According to LAK on r²SCAN geometries, an O atom (bonded to 2 In, 1 Ga and 1 Zn; 2.39 Å from the defect) at an O vacancy holding one H (charge +1; as H on metal; the missing O was bonded to 1 In and 2 Ga; nearest metals Ga at 1.8 Å, Ga at 2.0 Å, In at 2.5 Å, In at 3.2 Å and Zn at 3.2 Å) in a-InGaZnO₄ (cooling rate 270 K/ps) (remark: such values missed their lab check; a learned potential made the glass; includes a lasting rearrangement of the glass) has a ¹⁷O QCC (C_Q) of 3.01 MHz.
At the LAK on r²SCAN geometries level, an O atom (bonded to 3 In and 1 Zn; 3.47 Å from the defect) at an O vacancy holding two H (charge +2; as one H on metal and a hydroxyl; the missing O was bonded to 3 In and 1 Zn; nearest metals In at 2.1 Å, In at 2.1 Å, In at 2.6 Å, Zn at 2.7 Å and In at 3.6 Å) in amorphous In-Ga-Zn-O (In:Ga:Zn = 5:1:3) (remark: such values missed their lab check; a learned potential made the glass; includes a lasting rearrangement of the glass) shows a ¹⁷O QCC (C_Q) of -2.44 MHz.
At the HSE06 on r²SCAN geometries level, an O atom (bonded to 1 In and 3 Zn; 3.96 Å from the defect) at interstitial H (charge +1; as a hydroxyl; nearest metals Zn at 2.4 Å, In at 2.5 Å, Ga at 2.5 Å, Ga at 2.5 Å and Zn at 2.6 Å) in amorphous In-Ga-Zn-O (In:Ga:Zn = 2:1:2) (remark: such values missed their lab check; a learned potential made the glass) shows a ¹⁷O QCC (C_Q) of 1.55 MHz.
According to LAK on r²SCAN geometries, an O atom (bonded to 3 In; 2.87 Å from the defect) at interstitial H (charge +1; as a hydroxyl; nearest metals In at 2.5 Å, In at 2.7 Å, In at 2.7 Å, In at 2.9 Å and In at 3.0 Å) in amorphous In-Ga-O with In:Ga = 3:1 (remark: such values missed their lab check; a learned potential made the glass; includes a lasting rearrangement of the glass) has a ¹⁷O QCC (C_Q) of 5.35 MHz.
At the HSE06 on r²SCAN geometries level, an O atom (bonded to 1 Ga and 3 Zn; 2.79 Å from the defect) at interstitial H (charge -1; as H on metal; nearest metals Zn at 1.7 Å, Ga at 1.9 Å, Zn at 2.6 Å, Ga at 2.9 Å and In at 3.0 Å) in amorphous In-Ga-Zn-O (In:Ga:Zn = 1:2:1) (remark: such values missed their lab check; a learned potential made the glass; usually not the lowest form at this charge; includes a lasting rearrangement of the glass) shows a ¹⁷O QCC (C_Q) of 1.95 MHz.
According to LAK on r²SCAN geometries, an O atom (bonded to 1 In and 2 Ga; 2.95 Å from the defect) at interstitial H (charge +1; as a hydroxyl; nearest metals Zn at 2.4 Å, Zn at 2.5 Å, In at 2.6 Å, Zn at 2.7 Å and Zn at 3.0 Å) in amorphous In-Ga-Zn oxide (In:Ga:Zn = 1:3:2) (remark: such values missed their lab check; a learned potential made the glass) has a ¹⁷O QCC (C_Q) of 4.92 MHz.
At the LAK on r²SCAN geometries level, an O atom (bonded to 4 Zn; 3.39 Å from the defect) at an O vacancy (charge +2; the missing O was bonded to 2 In and 1 Zn; nearest metals In at 2.3 Å, Zn at 2.3 Å, In at 2.7 Å, Zn at 2.8 Å and Zn at 2.9 Å) in amorphous In-Zn oxide (In:Zn = 1:3) (remark: such values missed their lab check; a learned potential made the glass; the sign means little, as η is near 1) shows a ¹⁷O QCC (C_Q) of -2.09 MHz.
At the r²SCAN with semicore states level, an O atom (bonded to 2 In and 2 Zn at 1.99 to 2.15 Å) (the higher in coupling of 2 such) in amorphous In-Ga-Zn-O (In:Ga:Zn = 5:1:6) (pristine, quenched model 2) (remark: such values missed their lab check; a learned potential made the glass) shows a ¹⁷O QCC (C_Q) of -2.33 MHz.
At the HSE06 on r²SCAN geometries level, an O atom (bonded to 1 In, 1 Ga and 1 Zn; 3.35 Å from the defect) at interstitial H (charge -1; as a hydroxyl; nearest metals Ga at 2.4 Å, In at 2.6 Å, In at 2.7 Å, Zn at 3.3 Å and In at 3.6 Å) in amorphous In-Ga-Zn-O (In:Ga:Zn = 3:1:2) (remark: such values missed their lab check; a learned potential made the glass; it may ionize in a larger cell; metals trap two of the electrons, and in HSE06 such forms are almost never as stable as charge +1) shows a ¹⁷O QCC (C_Q) of 5.27 MHz.
At the LAK on r²SCAN geometries level, an O atom (bonded to 2 Ga at 1.79 to 1.81 Å) in amorphous In-Ga oxide (In:Ga = 1:5) (defect-free, quenched sample 1) (remark: such values missed their lab check; a learned potential made the glass) shows a ¹⁷O QCC (C_Q) of 4.85 MHz.
According to LAK on r²SCAN geometries, an O atom (bonded to 3 Ga; 2.78 Å from the defect) at interstitial H (charge -1; as H on metal; nearest metals Ga at 1.7 Å, Ga at 2.0 Å, Ga at 2.5 Å, Zn at 2.9 Å and Ga at 3.1 Å) in amorphous Ga-Zn-O with Ga:Zn = 5:1 (remark: such values missed their lab check; a learned potential made the glass; usually not the lowest form at this charge) has a ¹⁷O QCC (C_Q) of 5.86 MHz.
At the DFT (r2SCAN) level, an O atom (bonded to 1 In and 3 Zn; 3.58 Å from the defect) at interstitial H (charge -1; as H on metal; nearest metals Zn at 1.7 Å, In at 1.9 Å, Zn at 2.3 Å, Zn at 2.9 Å and Ga at 3.1 Å) in amorphous In-Ga-Zn oxide (In:Ga:Zn = 1:1:2) (remark: such values missed their lab check; a learned potential made the glass; usually not the lowest form at this charge; includes a lasting rearrangement of the glass) shows a ¹⁷O QCC (C_Q) of 0.94 MHz and an EFG tensor asymmetry of 0.20.
At the DFT (r2SCAN) level, an O atom (bonded to 3 In and 1 Ga; 3.09 Å from the defect) at an O vacancy (charge 0; the missing O was bonded to 2 In and 2 Zn; nearest metals In at 1.7 Å, Zn at 2.1 Å, In at 2.2 Å, Zn at 2.6 Å and Ga at 3.2 Å) in amorphous In-Ga-Zn-O (In:Ga:Zn = 3:1:1) (remark: such values missed their lab check; a learned potential made the glass) shows a ¹⁷O QCC (C_Q) of 2.09 MHz and an EFG tensor asymmetry of 0.50.
At the HSE06 on r²SCAN geometries level, an O atom (bonded to 3 Ga; 3.86 Å from the defect) at an O vacancy (charge 0; the missing O was bonded to 4 Ga; nearest metals Ga at 1.4 Å, Ga at 2.0 Å, Ga at 2.1 Å, Ga at 2.2 Å and Ga at 3.4 Å) in Ga₂O₃ in the amorphous phase (remark: such values missed their lab check; a learned potential made the glass) shows a ¹⁷O QCC (C_Q) of 5.55 MHz.
At the DFT (r2SCAN) level, an O atom (neighbours Ga at 1.81 Å (which has 4 O), Ga at 1.90 Å (3 O), Ga at 2.04 Å (5 O); 2.89 Å from the defect) at an O vacancy (charge 0; the missing O was bonded to 1 In and 2 Ga; nearest metals Ga at 1.3 Å, Ga at 1.6 Å, In at 2.2 Å, In at 3.4 Å and Ga at 3.4 Å) in amorphous In-Ga-Zn-O (In:Ga:Zn = 1:4:1) (remark: such values missed their lab check; a learned potential made the glass) shows a ¹⁷O QCC (C_Q) of 5.48 MHz and an EFG tensor asymmetry of 0.36.
At the DFT (r2SCAN) level, an O atom (bonded to 1 In, 1 Ga and 1 Zn at 1.80 to 2.08 Å) in amorphous In-Ga-Zn-O (In:Ga:Zn = 2:2:1) (pristine, quenched model 4) (remark: such values missed their lab check; a learned potential made the glass) shows a ¹⁷O QCC (C_Q) of 4.75 MHz and an EFG tensor asymmetry of 0.06.